We ran revPBE on HfGeO4 (P-4m2) (remark: doubtful) and found that its directional harmonic mean hole mass ⟨1/mh*⟩⁻¹ is 1.798 m0. We ran DFT-LDA on Ag2Cu3Se4 (P-43m, no. 215) (ε_biax = -1.6% in the (001) plane) and found that its average volume per atom is 20.9 Å^3/atom. We ran vdW-DF-C09 on InGa2As3 (R3, no. 146) and found that its average volume per atom is 25.2 Å^3/atom. When MoWCrN3 (P3m1, no. 156) is calculated with MACE-MPA-0 (machine-learned potential), the Hill shear modulus is 167.3 GPa, the polycrystalline Young's modulus (Hill) is 437.8 GPa, the C11 is 599.1 GPa, the C12 is 292.8 GPa, the C13 is 227.5 GPa and the C33 is 741.9 GPa. When Li2PtOsO6 (R-3, no. 148) (ε_biax = -3% in the (0001) plane) is calculated with MACE-MPA-0 (machine-learned potential), the ΔE vs. the undeformed cell is 12.18 meV atom⁻¹ and the avg. in-plane stress (+ = tension) is -6.463 GPa. When YAl2N3 (Cmc21, no. 36) (uniaxially strained by +1% along [010]) is calculated with GGA-PBEsol, the directional harmonic mean hole mass ⟨1/mh*⟩⁻¹ is 1.333 m0, the ΔE vs. the undeformed cell is 0.625 meV atom⁻¹ and the stress along the uniaxial loading direction (positive for tension) is 1.682 GPa. When LaGdV2O6 (P4/mmm, no. 123) is calculated with HSE (remark: not the ground state), the highest spin magnetic moment among all atomic sites is 7.014 Bohr magnetons. When CaCu5-type LaCo5 (ε_biax = +1% in the (0001) plane) is calculated with CHGNet 0.3.0 (machine-learned potential), the ΔE vs. the undeformed cell is 1.349 meV atom⁻¹ and the avg. in-plane stress (+ = tension) is 1.331 GPa.